First-principles data

[MACE-MPA-0 (machine-learned potential)] monoclinic ordered PtNiGe0.75Si1.25 [Pm], Cu on the Ni site (next to 4 Pt and 6 Si), 1 out of 8: substitution energy = 1.14 eV